Computed values

- Sr4Fe4O11 in Cmmm, #65, Cl_O defect (site 2 of 3), 1 in every 22 substituted: r²SCAN (remark: not the ground state) cell parameter a 7.999 Å, lattice constant b 10.98 Å, cell length c 5.458 Å, doped-site bond distance d_avg, averaged over the 2 nearest neighbours 2.258 Å, volume change per atom 4.572 %
- Ru2Si in Pnma, #62, Li_Si defect, 1 in every 8 substituted: r²SCAN cell parameter a 5.227 Å, lattice constant b 4.006 Å, cell length c 7.413 Å, doped-site bond distance d_avg, averaged over the 10 nearest neighbours 2.594 Å, volume change per atom -0.361 %
- molybdenum mononitride (MoN) in P3m1, #156: r²SCAN cell parameter a 2.863 Å, cell length c 2.839 Å
- α-diarsenic tritelluride in C2/m, #12, Y_Te defect (site 3 of 3), 1 in every 18 substituted: r2SCAN+D3(BJ) cell parameter a 14.44 Å, lattice constant b 3.985 Å, cell length c 10.09 Å, doped-site bond distance d_avg, averaged over the 3 nearest neighbours 3.062 Å, volume change per atom -0.776 %
- CsCl-type NiMn, In_Ni defect, 1 in every 16 substituted: r²SCAN cell parameter a 2.949 Å, doped-site bond distance d_avg, averaged over the 8 nearest neighbours 2.656 Å, volume change per atom 3.026 %
- Ti2Fe3As2 in R3m, #160: r²SCAN cell parameter a 4.000 Å, cell length c 19.48 Å
- cadmium tin diphosphide chalcopyrite: r²SCAN cell parameter a 5.933 Å, cell length c 11.60 Å; vs experiment: a = 5.901, c = 11.514 Å (chalcopyrite, 298 K)
- Sr2RuGa in R3m, #160, Al_Ga defect, 25% Al-doped: r²SCAN cell parameter a 4.284 Å, cell length c 24.95 Å, doped-site bond distance d_avg, averaged over the 3 nearest neighbours 2.455 Å, volume change per atom 0.096 %